Computed values

Rb4BaPu3O12 (R-3) by r²SCAN+U → VBM offset between the two spin channels 0.66 eV, CBM offset between the two spin channels 0.71 eV
Pb₄CmF₁₁ (R3m, no. 160) by DFT (r2SCAN) → VBM offset between the two spin channels 0.21 eV, CBM offset between the two spin channels 0.04 eV